First-principles data

Crystal  Symmetry  Theory  Electron effective mass [electron masses]
barium lutetium selenide (Ba$_{3}$Lu$_{2}$Se$_{6}$)  I4/mmm, tetragonal  r2SCAN+D3(BJ)-ATM  0.84
Ra$_{3}$Sr$_{3}$Te$_{2}$O$_{4}$  P$\bar{1}$, triclinic  r2SCAN  0.31